Calculated properties

Calculations on SiH2I2 adsorbed on Ru/Si-terminated CsCl-type RuSi(110) precovered with 7.2 Cl per nm² (0.97 nm² cell) with optB88-vdW//rev-vdW-DF2 (remark: the same calculation in rev-vdW-DF2 missed its lab check on clean surfaces; the layer rearranges into a higher form than its reference, and a lower one may exist; an adsorbed state may be short-lived) yield an adsorption energy (negative if bound) of -0.82 eV. With r2SCAN+rVV10//rev-vdW-DF2, we obtain for N2O on Rh(111) with 1.3 hfac nm⁻² preadsorbed (1.57 nm² cell, hfac: hexafluoroacetylacetonate) (remark: the same calculation in rev-vdW-DF2 missed its lab check on clean surfaces; the slab's lower magnetic state isn't used) an adsorption energy (negative if bound) of -0.67 eV. With r2SCAN+rVV10//rev-vdW-DF2, we obtain for Si3H8/C54-TiSi2(111) (Si termination, N(CH3)2 precoverage 3.7 nm⁻²) (1.36 nm² cell) (remark: the same calculation in rev-vdW-DF2 missed its lab check on clean surfaces; an adsorbed state may be short-lived; it may split as it lands) an adsorption energy (negative if bound) of -0.41 eV. With RPBE//rev-vdW-DF2, we obtain for Ru(CH2CHCHCH2)(CO)3 adsorbed on Ru(0001) precovered with 10.1 O per nm² (1.59 nm² cell) (remark: the same calculation in rev-vdW-DF2 missed its lab check on clean surfaces; a ligand is bound by another atom than usual) an adsorption energy (negative if bound) of 1.38 eV and a change in adsorption energy from the clean surface (positive if weaker) of 2.99 eV.